Calculated properties

Within r²SCAN+rVV10, SiHCl₃ on Ir(111) bearing a (2×2) quarter layer of O at fcc sites (non-dissociative adsorption, θ = 0.98 nm⁻²) (remark: partly dissociated, with a bond stretched by over 18%; at best metastable, as a reacted form is lower in r2SCAN+rVV10) is found to have a d_min(Si_ads-Ir_surf) of 2.46 Å, a d_min(Cl_ads-Ir_surf) of 2.40 Å, a d_min(Si_ads-O_surf) of 1.83 Å, a largest Δd(Si-Cl) on adsorption of 0.370 Å and a largest Δd(Si-H) on adsorption of 0.000 Å.